MoO3-II (P2_1/m), 2D form, layer count 2; rev-vdW-DF2; energy of cleavage: 0.28 J m-2
Hf2S3Se3Zr (Cm); PBE+D3(BJ); unit cell dimension a: 13.42 Å; unit-cell edge length b: 3.668 Å; c lattice constant: 8.724 Å; density: 6.260 g/cm³; mean nearest-neighbour (NN) spacing: 2.577 Å; lattice parameter β (conventional cell): 105.2 °